Computed values

r²SCAN gives InSnF6 (Fm-3m) a Drude plasma energy ħΩ_p of 2.88 eV, a root-mean-square Fermi velocity of 5.89 ×10⁵ m/s and a product of resistivity and mean free path of 35.7 ×10⁻¹⁶ Ω m².

r²SCAN gives Ti13Bi3 (Amm2) a Drude plasma energy ħΩ_p of 1.47 eV, a root-mean-square Fermi velocity of 1.68 ×10⁵ m/s, a product of resistivity and mean free path of 42.0 ×10⁻¹⁶ Ω m², a lowest plasma frequency ωp of 1.31 eV, a maximum plasma frequency of 1.68 eV and a product of bulk resistivity and mean free path (ρ0λ) along the optimal axis of 32.9 ×10⁻¹⁶ Ω m².

r²SCAN gives ordered Hf1.5Zr2.5N (Ibam) a Drude plasma energy ħΩ_p of 3.19 eV, a root-mean-square Fermi velocity of 2.97 ×10⁵ m/s, a product of resistivity and mean free path of 15.2 ×10⁻¹⁶ Ω m², a lowest plasma frequency ωp of 2.30 eV, a maximum plasma frequency of 4.07 eV and a product of bulk resistivity and mean free path (ρ0λ) along the optimal axis of 9.75 ×10⁻¹⁶ Ω m².

r²SCAN gives Ca4Ag5Sn3 (Cm) a Drude plasma energy ħΩ_p of 2.54 eV, a root-mean-square Fermi velocity of 4.30 ×10⁵ m/s, a product of resistivity and mean free path of 39.8 ×10⁻¹⁶ Ω m², a lowest plasma frequency ωp of 1.54 eV, a maximum plasma frequency of 3.36 eV and a product of bulk resistivity and mean free path (ρ0λ) along the optimal axis of 23.6 ×10⁻¹⁶ Ω m².

r²SCAN predicts that CuSc2Se4 (Fd-3m) has a Drude plasma energy ħΩ_p of 2.69 eV, a root-mean-square Fermi velocity of 4.07 ×10⁵ m/s and a product of resistivity and mean free path of 29.2 ×10⁻¹⁶ Ω m².

r²SCAN gives Ta2Mo2C3 (C2/m) a Drude plasma energy ħΩ_p of 3.99 eV, a root-mean-square Fermi velocity of 4.29 ×10⁵ m/s, a product of resistivity and mean free path of 14.1 ×10⁻¹⁶ Ω m², a lowest plasma frequency ωp of 3.58 eV, a maximum plasma frequency of 4.28 eV and a product of bulk resistivity and mean free path (ρ0λ) along the optimal axis of 12.7 ×10⁻¹⁶ Ω m².

r2SCAN+rVV10 gives Ba2USe2S2 (I4/mmm) a Drude plasma energy ħΩ_p of 1.33 eV, a root-mean-square Fermi velocity of 2.93 ×10⁵ m/s, a product of resistivity and mean free path of 83.5 ×10⁻¹⁶ Ω m², a lowest plasma frequency ωp of 0.27 eV, a maximum plasma frequency of 1.62 eV and a product of bulk resistivity and mean free path (ρ0λ) along the optimal axis of 56.5 ×10⁻¹⁶ Ω m².

r2SCAN+rVV10 gives Ba2RuZnN (P4/mmm) a Drude plasma energy ħΩ_p of 4.46 eV, a root-mean-square Fermi velocity of 6.16 ×10⁵ m/s, a product of resistivity and mean free path of 15.7 ×10⁻¹⁶ Ω m², a lowest plasma frequency ωp of 3.63 eV, a maximum plasma frequency of 5.78 eV and a product of bulk resistivity and mean free path (ρ0λ) along the optimal axis of 10.3 ×10⁻¹⁶ Ω m².